When Cd2MnS3 in P63mc (+3% biaxial strain in the (11-20) plane) is calculated with r2SCAN (remark: not the ground state), the minimum optical phonon frequency ω_min at the Γ point (imaginary modes negative) is 26.38 1/cm. When TaAu3Zn2 in P4/mmm is calculated with OFR2, the heat of formation is -0.17 eV/atom. When MgSeO4 (magnesium selenate) in Cmcm, No. 63 is calculated with HSE06, the calculated band gap is 5.31 eV. When Al3GaN2AsP in Cm, No. 8 is calculated with HSE06, the electronic DOS in a window of about ±0.4 eV centered on the Fermi energy is 0.081 states/eV per atom and the mixing enthalpy with respect to Cmm2 Al3GaN2As2 and Cmm2 Al3GaN2P2 is 4.634 meV/atom. Experimentally, As2O3 (monoclinic, P21/c) has a band gap of 4.0 eV. We ran DSH on As2O3 (arsenious oxide) in Fdd2, No. 43 and found that its calculated minimum direct band gap is 6.668 eV. When MgY2Rh2 in Immm, No. 71 (pressurized to 1.5 GPa) is calculated with optPBE-vdW, the atomic volume is 20.8 Å³ per atom. When KH2N in P21/m is calculated with AFQMC, the cohesive energy Ec is 3.015 eV/atom. When Zr2RhAu in P4/mmm, No. 123 is calculated with MS-PBEl, the atomic volume is 18.5 Å³ per atom. We ran MACE-MPA-0 (machine-learned potential) on ordered Rb0.5K0.5MgSb in P4mm, No. 99 and found that its minimum optical phonon frequency ω_min at the Γ point (imaginary modes negative) is 68.56 1/cm. When InAl3O6 in Cm is calculated with HSE06, the heat of formation is -2.70 eV/atom. When HfZrPtSe6 in P3m1, No. 156 is calculated with HSE06 (remark: doubtful: it includes the strain energy of another functional's geometry), the heat of formation is -1.19 eV/atom. We ran HSE06 on AgTlTe in Pnma (+1.6% biaxial strain in the (001) plane) and found that its calculated minimum direct band gap is 1.208 eV, its ΔE vs. the undeformed cell is 1.500 meV/atom and its mean in-plane stress σ∥ (positive = tensile) is 0.509 GPa. Experiment gives BeSe (sphalerite, F-43m) a density of 4.315 g/cm³. We ran HSE06+D3 on BeSe (beryllium selenide) in P4/nmm, No. 129 and found that its a-axis lattice constant is 3.602 angstrom, its lattice parameter c is 5.754 angstrom, its mass density is 3.915 g/cm^3, its average nearest-neighbor distance ⟨dNN⟩ is 2.243 angstrom, its distance from beryllium to the closest atom in its first coordination shell is 2.243 angstrom and its longest Be bond length in the first coordination shell is 2.243 angstrom. We ran PET-OMAD-S (machine-learned potential) on SnSi4Ge2C in Pm, No. 6 (+2% isotropic strain within the (001) plane) and found that its atomic volume is 19.8 Å³ per atom. When MgSnO3 (magnesium metastannate) in P2_1/m, No. 11 is calculated with MACE-MPA-0+D3(BJ) (machine-learned potential), the minimum optical phonon frequency ω_min at the Γ point (imaginary modes negative) is 92.94 1/cm. When KSe8 in I-4m2, No. 119 is calculated with MS-B86bl, the electronic DOS in a window of about ±0.2 eV centered on the Fermi energy is 0.592 states/eV per atom. When Na2N2Cl in C2/m is calculated with HSE06, the electronic DOS in a window of about ±0.4 eV centered on the Fermi energy is 0.278 states/eV per atom. We ran r2SCAN on K4InI3Br2 in C2/m, No. 12 and found that its distance from indium to the closest atom in its first coordination shell is 3.452 angstrom and its longest In bond length in the first coordination shell is 3.489 angstrom. We ran r2SCAN on VP2 (vanadium diphosphide) in C2/m, No. 12 (ε = +1.6% along [001], all other strain components zero) (remark: without LO-TO splitting) and found that its highest-frequency Γ mode without LO–TO splitting is 435 1/cm. We ran r2SCAN on IrRhCdAl in F-43m, No. 216 and found that its electronic DOS in a window of about ±0.2 eV centered on the Fermi energy is 0.289 states/eV per atom and its average electron speed at the Fermi level is 8.089 10⁵ m/s. When La2PtCuP2 in P-6m2, No. 187 is calculated with SevenNet-l3i5 (machine-learned potential), the minimum optical phonon frequency ω_min at the Γ point (imaginary modes negative) is -29.28 1/cm. When AgCuF6 in R-3, No. 148 (-1.2% isotropic strain within the (11-20) plane) is calculated with r2SCAN+SOC, the largest on-site spin moment is 0.979 μ_B and the maximum absolute site-resolved orbital moment m_orb is 0.112 μ_B. We ran r2SCAN on SrCu5 in F-43m, No. 216 and found that its mass density is 7.354 g/cm^3, its average nearest-neighbor distance ⟨dNN⟩ is 2.649 angstrom, its a-axis lattice constant is 7.154 angstrom and its avg. distance from Cu to its 6 NNs is 2.616 angstrom. We ran HSE06 on Cd2ZnSeTe2 in I-4m2, No. 119 (+3.6% [001]/[100] shear strain) and found that its minimum optical phonon frequency ω_min at the Γ point (imaginary modes negative) is 43.26 1/cm.